Task: estimate the r2SCAN result for a (010) slab of Br2CaNa2Te (space group Ibam) (against: InP) (remark: from the mean of two faces 0.6 eV apart).
Answer: ionisation energy I at the semilocal level 4.82 eV and semilocal EA 1.64 eV